| Crystal | Functional | Remark | Result |
|---|---|---|---|
| Ia-3 Gd₂O₃(110)/I-42d ZnSiAs₂(110) junction | r²SCAN+rVV10 | - | ideal work of separation 1.68 J/m²; d_min (film–substrate) 1.66 angstrom; interface dipole potential step ΔV -2.93 eV |
| P-3m1 ZrSe₂(0001)/P4mm BaTiO₃(100) junction | r²SCAN+rVV10 | - | ideal work of separation 0.425 J/m²; d_min (film–substrate) 3.33 angstrom |
| Pmmn Ag₃Sn(100)/Fd-3m ZnRh₂O₄(111) junction | r²SCAN+rVV10 | this method failed a lab check: work of separation | ideal work of separation 2.15 J/m² |
| I4/mmm WSi₂(001)/P2₁/c La₂SiO₅(100) junction, coincidence cell 2 | r²SCAN+rVV10 | this method failed a lab check: work of separation | ideal work of separation 1.41 J/m² |